Simulation summary

thermal ALD of Rh films on a Rh(111) substrate by alternating pulses of (EtCp)Rh(CHD) and O₂, doses: 10 Pa for 2 s then 100 Pa for 10 s, with 5 s purges, chd: 1,3-cyclohexadiene by a mean-field microkinetic model on RPBE//rev-vdW-DF2 (worse than guessing on published processes) (remark: this model missed its lab check; the model has no sink for the precursor's carbon, so any that stays limits growth; no growth of Rh, with solid RhO2 favoured; that may be false, as this functional puts deposition too far uphill) => net number of Rh atoms deposited per unit area per cycle at 100 °C 0.00 atoms/nm², net number of Rh atoms deposited per unit area per cycle at 200 °C 0.00 atoms/nm², net number of Rh atoms deposited per unit area per cycle at 300 °C 0.00 atoms/nm²